Calculated properties

Q: What does PBEsol give for B6AsP2Sb3 (P31m)?
A: The energy of mixing from B2PSb and B2AsSb in the P3m1 structure is -5.375 meV/atom.